Calculated properties

monoclinic hafnium oxide in P2_1/c, ruthenium in an interstitial position, total magnetic moment 2 μB for q = +2 and 1 μB for q = +1 by r2SCAN + one-dimensional multiphonon theory with HSE06 coupling (remark: the spin is unsure; the host also self-traps holes; other routes probably dominate; such values missed their lab check badly, and real capture can be far faster) => direct multiphonon-emission cross section for valence-band hole capture at 300 K, q = +1 2.9e-23 cm²
4H-SiC in P63mc, S on Si's site, on the quasi-cubic site of Si, net spin 1 μB at charge +1 and 0 μB at charge 0 by DD-r2SCAN + one-dimensional multiphonon theory with HSE06 coupling (remark: the same atoms are lower as another defect; from an extrapolated curve; other routes probably dominate; such values missed their lab check badly, and real capture can be far faster) => direct MPE electron capture cross section at 300 K (initial charge +1) 5.5e-17 cm²
gallium nitride (GaN), fluorine incorporated on the nitrogen sublattice, total magnetic moment 0 μB for q = +2 and 1 μB for q = +1 by HISS + one-dimensional multiphonon theory with HSE06 coupling (remark: one charge is never the lowest (negative U); one vibration describes it poorly; from an extrapolated curve; near or past the s-wave limit, so it only shows fast capture; such values missed their lab check badly, and real capture can be far faster) => direct MPE electron capture cross section at 300 K (initial charge +2) 1e-12 cm²